DFT results

B2GP-PLYP-D3(BJ)//ωB97X-D3(BJ) predicts that the Cl⁻ + LaCl2(C2H4)⁺ ion-pair channel of gas-phase LaCl3(C2H4) under electron impact (remark: not checked against measurements) has a thermochemical threshold at 0 K of 7.43 eV.
ωB97M-V//ωB97X-D3(BJ) predicts that the gas-phase ion-pair formation e⁻ + GaO2 → GaO⁺ + O⁻ + e⁻ (remark: not checked against measurements; unsure, as CCSD(T) disagrees) has a thermochemical threshold at 0 K of 11.28 eV.
r2SCAN-D4//ωB97X-D3(BJ) predicts that the gas-phase dissociative ionization e⁻ + RuCp(SiH3)(CO) → RuCp(SiH3) + CO⁺ + 2 e⁻ (remark: not checked against measurements) has a thermochemical threshold at 0 K of 17.02 eV.
CCSD(T)//ωB97X-D3(BJ) predicts that the CO⁺ + MoH(CO) + 2e⁻ fragmentation channel of gas-phase MoH(CO)2 under electron impact (remark: not checked against measurements; some of this molecule's thresholds have a large triples correction) has a thermochemical threshold at 0 K of 15.70 eV.
PBE0-D3(BJ)//ωB97X-D3(BJ) gives the gas-phase dissociative electron attachment e⁻ + Hf(MeCp)Me → HfMe⁻ + MeCp (remark: not checked against measurements) a thermochemical threshold at 0 K of 4.10 eV.
ωB97M-V//ωB97X-D3(BJ) predicts that the gas-phase dissociative ionization e⁻ + AlMe2(CH2SiMe3) → AlMe2⁺ + CH2SiMe3 + 2 e⁻ (remark: not checked against measurements) has a thermochemical threshold at 0 K of 9.71 eV.
r2SCAN-D4//ωB97X-D3(BJ) predicts that the Cl-loss channel forming TaFCl2⁻ in DEA to gaseous TaFCl3 (remark: not checked against measurements) has a thermochemical threshold at 0 K of 3.33 eV.
PBE0-D3(BJ)//ωB97X-D3(BJ) gives the F⁻ + CH2FCF2⁺ ion-pair channel of gas-phase CH2FCF3 under electron impact (parent molecule: 1,1,1,2-tetrafluoroethane) (remark: not checked against measurements) a thermochemical threshold at 0 K of 10.31 eV.